Simulation summary

- intermetallic Pd$_{13}$Al$_9$ in P$\bar{3}$m1, Sn dopant on an Al site (site 1 of 3), substituted fraction x = 1/18: r2SCAN meta-GGA mean density of states in a window of roughly ±0.4 eV centred on E$_F$ 0.294 states/eV per atom
- radium strontium platinum oxide Ra$_2$SrPtO$_6$ in Fm$\bar{3}$m, (110)-oriented surface, film 9.1 angstroms in thickness: DFT (PBEsol) surface energy per unit area 0.96 J m-2
- intermetallic Fe$_4$Co$_3$Ni in Pmmm: r²SCAN+rVV10 mean density of states in a window of roughly ±0.4 eV centred on E$_F$ 0.679 states/eV per atom, spin polarization around the Fermi energy -60.36 %, maximum atom-resolved spin moment 3.106 μB
- intermetallic Mg$_3$Pd$_4$Al$_2$ in P$\bar{3}$m1, Ag dopant on a Pd site (8-fold site), substituted fraction x = 1/16: HSE06 hybrid DFT mean density of states in a window of roughly ±0.4 eV centred on E$_F$ 0.302 states/eV per atom
- intermetallic TaMn$_5$Al$_4$ in P4/mmm: r²SCAN+rVV10 mean density of states in a window of roughly ±0.4 eV centred on E$_F$ 0.626 states/eV per atom, spin polarization around the Fermi energy -22.63 %, maximum atom-resolved spin moment 3.296 μB
- intermetallic Co$_5$Pd$_2$ in C2/m: PET-OMat-S (machine-learned potential) minimum optical phonon frequency ω$_{min}$ at the Γ point (imaginary modes negative) 101.4 cm^-1
- zirconium rhodium antimonide Zr$_6$RhSb$_2$ in P31m, neutral Rh-on-Sb antisite, 27-atom supercell, elemental reference states: r²SCAN+SOC (remark: doubtful: it includes the strain energy of another functional's geometry) formation enthalpy 1.75 eV
- francium silver fluoride FrAgF$_5$ in C2/m: TM (remark: doubtful: the k-points may have missed a band edge, or a crossing of bands) mean density of states in a window of roughly ±0.4 eV centred on E$_F$ 0.075 states/eV per atom
- strontium gold tin selenide SrAu$_2$SnSe$_4$ in I222: r2SCAN meta-GGA m$_h$* (harmonic average over directions) 0.701 mₑ, Hill-averaged shear modulus G$_H$ 7.01 GPa, polycrystalline Young's modulus (Hill) 19.25 GPa, ν$_{VRH}$ 0.373, longitudinal sound speed in the polycrystalline material 2.286 km s⁻¹
- intermetallic CaAuAl$_2$ in Cmcm: DFT (PBEsol) mean density of states in a window of roughly ±0.4 eV centred on E$_F$ 0.325 states/eV per atom
- HfZrSi4C6 in Cm: r2SCAN meta-GGA mean atomic volume 12.1 Å³/atom
- scandium niobium silicide ScNb$_2$Si$_2$ in P4/mbm, (100)-oriented surface, film 17.1 angstroms in thickness: BEEF-vdW WF 4.10 eV
- intermetallic AgCu$_9$ in P4/mmm: DFT (PBEsol) calculated E$_g$ 0.00 eV
- calcium palladium germanide Ca$_3$PdGe$_3$ in Cmcm, neutral C interstitial, 28-atom supercell, elemental reference states: DFT (PBEsol) formation enthalpy 2.13 eV
- RbVBr3, (10-10) film, about 13 Å thick, with Cs for the outermost Rb: BEEF-vdW E$_{vac}$ − E$_{CBM}$ 2.22 eV
- Sb$_3$TeSe in P2/m: DFT (PBEsol) mean atomic volume 28.7 Å³/atom
- intermetallic Ti$_3$Ir$_2$Ga$_3$ in P$\bar{6}$2m, neutral Ti-on-Ga antisite, 24-atom supercell, elemental reference states: r²SCAN+SOC (remark: doubtful: it includes the strain energy of another functional's geometry) formation enthalpy 0.95 eV
- Cd$_2$Zn$_2$S$_3$Se in Fmm2: HSEsol calculated maximum bandgap in the neighbourhood of the Fermi energy 2.140 eV, calculated energy separation between the highest filled and lowest empty states 2.140 eV
- TiMo3Te8 in Cm, Cl substituting for Te (site 1 of 4), 1 in 16: HSE06 hybrid DFT mean density of states in a window of roughly ±0.4 eV centred on E$_F$ 0.196 states/eV per atom
- In$_3$Ga$_3$P$_4$As$_2$ in P1, Si dopant on an As site (site 1 of 2), substituted fraction x = 1/6: HSE06 hybrid DFT calculated maximum bandgap in the neighbourhood of the Fermi energy 0.583 eV, calculated energy separation between the highest filled and lowest empty states 0.000 eV
- PdNb$_2$S$_4$Se$_2$ in C2/m: TM mean density of states in a window of roughly ±0.4 eV centred on E$_F$ 0.171 states/eV per atom
- intermetallic Co$_4$ZnGa$_3$ in P4/mmm, neutral missing Co atom (next to 4 Ga and 4 Zn), 32-atom supercell, elemental reference states: PET-OMat-S (machine-learned potential) formation enthalpy 0.34 eV
- BaPbTiNbO$_6$ in I4/mmm: MACE-MPA-0 (machine-learned potential) heat of formation -2.67 eV/atom
- LaPdBi2 in C2/m, neutral La interstitial, 32-atom cell, from the pure elements: DFT (PBEsol) formation enthalpy 0.14 eV